ZnY2S4 in Pnma, N-on-S substitution (NS), site 4c at 0.41 0.25 0.27, in the growth that favours it most / r2SCAN with HSE06 band edges / formation energy (EF = Eg/2): 1.09 eV
CdHoCsTe3 in Cmcm, interstitial H atom (H_i), in the growth that favours it most / r2SCAN+rVV10 with HSE06 band edges (remark: further charges may be stable) / formation energy (EF = Eg/2): 1.83 eV
TiZrPb2O6 in P4mm, O monovacancy (VO), site 1b at 0.5 0.5 0.41, in the growth that favours it most / r2SCAN with HSE06 band edges (remark: further charges may be stable) / formation energy (EF = Eg/2): 0.05 eV
alpha-PtO2 in P6_3mc, interstitial O (O_i), in equilibrium with the phases into which the crystal would decompose / r2SCAN+rVV10 with HSE06 band edges (remark: further charges may be stable) / formation energy (EF = Eg/2): 2.29 eV